Simulation summary

Crystal  Case  Theory  Remark  Orders of magnitude by which uptake on W(110) is faster than on Si3N4 at 150 °C  Orders of magnitude by which uptake on W(110) is faster than on Si3N4 at 250 °C  Orders of magnitude by which uptake on W(110) is faster than on Si3N4 at 350 °C
bare W(110) versus amorphous Si3N4 with 4.3 NH2 and 4.3 NH per nm²  initial uptake of tetrakis(dimethylamido)hafnium after the inhibitor trimethoxy(phenyl)silane (100 Pa; a layer with a one-molecule gap in each cell wherever it stays), precursor at 10 Pa  transition-state theory on r²SCAN+rVV10 (no better than guessing on published processes)  this method missed its lab check on sticking probabilities; first steps on ideal surfaces, not a film's selectivity; one patch of a glass that a learned potential made; the slab has a lower form; this approach missed its lab check on selectivity; uptake on W(110) may be too high  0.8  2.3  3.5